Q: What does DD-r²SCANH with spin-orbit coupling give for Hg$_2$InGa$_3$Te$_8$ [#81]?
A: The calculated band-gap energy is 1.3 eV.

Q: What does PBE give for RbWF$_7$ [#146]?
A: The magnetization M is 0.0 μB/atom.